Task: estimate the HSE06+SOC result for GaAs0.4375P0.5625/In0.1875Ga0.8125As0.9375P0.0625 on GaAs(001).
Answer: conduction band offset Ec(In0.1875Ga0.8125As0.9375P0.0625) − Ec(GaAs0.4375P0.5625) -0.397 eV, valence band offset Ev(GaAs0.4375P0.5625) − Ev(In0.1875Ga0.8125As0.9375P0.0625) -0.204 eV, theoretical band gap of GaAs0.4375P0.5625 1.711 eV and theoretical band gap of In0.1875Ga0.8125As0.9375P0.0625 1.110 eV

Q: What does HSE06+SOC give for the junction between AlxGa1−xP (x = 0.25) and InxAl1−xP (x = 0.125) grown on Al0.25Ga0.75P(001)?
A: The conduction band offset Ec(In0.125Al0.875P) − Ec(Al0.25Ga0.75P) is -0.404 eV, the valence band offset Ev(Al0.25Ga0.75P) − Ev(In0.125Al0.875P) is 0.270 eV, the theoretical band gap of Al0.25Ga0.75P is 2.239 eV and the theoretical band gap of In0.125Al0.875P is 2.105 eV.

Task: estimate the r²SCAN+rVV10 with HSE06 band edges result for cubic YSe(100)/cation-ordered rock-salt Li3NbO4(100) (remark: this method failed a lab check: a barrier's change between two metals on one substrate).
Answer: n-type Schottky barrier 0.33 eV and p-type Schottky barrier 5.15 eV

Q: What does r²SCAN+rVV10 with HSE06 band edges give for 1L GaTe contacted by Co(10-10) (remark: this method failed a lab check: a barrier's change between two contacts, against spectra)?
A: The n-type Schottky barrier is 0.632 eV and the p-type Schottky barrier is 1.49 eV.

Q: What does r²SCAN+rVV10 with HSE06 band edges give for R-3m B(01-12) on I41/a HfGeO4(001)?
A: The valence band offset Ev(B) − Ev(HfGeO4) is 4.57 eV and the conduction band offset Ec(B) − Ec(HfGeO4) is 0.38 eV.

Task: estimate the r2SCAN result for a-Y0.8B0.2O1.09N0.27/GaN (remark: a learned potential made the glass).
Answer: volumetric mass density of the gate dielectric 4.515 g/cm3 and electronic contribution to the insulator's dielectric constant 3.847

Q: What does r²SCAN with HSE06 band edges give for Si(111) covered by Ni5Ga3 (remark: this method failed its lab check)?
A: The n-type Schottky barrier is 0.53 eV and the p-type Schottky barrier is 0.58 eV.

Q: What does r2SCAN give for N in place of Ge or Si at the interface of NiSi0.5Ge0.5(10-1) on Si0.5Ge0.5(111) (1.88×10¹⁴ per cm²) (remark: another sort of site lies lower; a nearly equal site gives another shift; an idealized interface; this method failed its lab check)?
A: The energy change on moving from the main interface site to an interstitial site in the interface is -0.77 eV, the energy difference between the Si-substitutional interface site and the main interface site (former minus latter) is 0.07 eV, the E(Ge site, 1st atomic layer of NiSi0.5Ge0.5) − E(main interface site) is 0.00 eV, the E(Ni site, bulk NiSi0.5Ge0.5) − E(main interface site) is 0.88 eV, the E(Si site, bulk NiSi0.5Ge0.5) − E(main interface site) is 2.80 eV and the E(Ge site, bulk NiSi0.5Ge0.5) − E(main interface site) is 2.69 eV.

Q: What does r²SCAN+rVV10 give for face-centered cubic Rh(111)/hexagonal Cr2AlC(0001)?
A: The interface separation energy is 5.60 J m⁻², the shortest interatomic distance across the interface is 2.24 Å and the work function of Rh minus that of Cr2AlC is 0.47 eV.

Q: What does r²SCAN+rVV10 give for tetragonal Si3Ge(112) [diamond structure (110)]/zircon-type HfSiO4(101)?
A: The interface separation energy is 0.93 J m⁻², the shortest interatomic distance across the interface is 1.73 Å and the dipole potential step across the interface is 1.17 eV.

Q: What does r²SCAN+rVV10 give for monoclinic MoO2(100)/orthorhombic BiNbO4(010) (remark: this method failed a lab check: work of separation)?
A: The interface separation energy is 1.28 J m⁻².

Q: What does r2SCAN give for α-Ga2O3(0001) covered by CrP2?
A: The interface energy E_int is 1.67 J m⁻².

Q: What does r²SCAN+rVV10 give for cubic NiAl(110)/cubic NbO(100)?
A: The interface separation energy is 3.36 J m⁻², the shortest interatomic distance across the interface is 2.44 Å and the work function of NiAl minus that of NbO is 1.49 eV.

Task: estimate the r²SCAN+rVV10 result for body-centered cubic K(100)/cubic PbS(100) (remark: this method failed a lab check: work of separation).
Answer: interface separation energy 0.44 J m⁻²

Q: What does r²SCAN+rVV10 give for monoclinic SrGeO3(10-1)/monoclinic Ta2O5(111)?
A: The interface separation energy is 1.20 J m⁻², the shortest interatomic distance across the interface is 1.90 Å and the dipole potential step across the interface is -0.77 eV.

Q: What does r²SCAN with HSE06 band edges give for crystalline Ni3Ir on amorphous Al2O3 with 4.5 O/nm² between them (remark: a learned potential made the glass; doubtful)?
A: The p-type Schottky barrier is 2.451 eV.